[r²SCAN+rVV10] α-quartz SiO2(0001) with 9.7 geminal silanols per nm², etch step (*O)2Si(OH)2 + HF(g) + HF(g) → (*O)2SiF(OH) + HF(g) + H2O(g) (HF replacing OH, with a second HF as the proton's relay), 1.44 nm² cell: lower bound on ν‡, the imaginary frequency at the saddle point = 241 cm⁻¹